r²SCAN run on Zr3CN (space group R-3), +1.6% uniaxial strain along [0001] finished: volume = 15 Å³/atom
PET-OMat-S (machine-learned potential) run on CoCuAl₂ (space group R3m) finished: volume = 13 Å³/atom
r²SCAN run on TiTaSi₂ (space group P4/mmm) finished: elastic Debye temperature = 367.1 K
r²SCAN run on SnSi3S8 (space group C2), +1.8% shear strain between [010] and [001] (remark: doubtful) finished: hole mass (harmonic mean over directions) = 1.604 m_e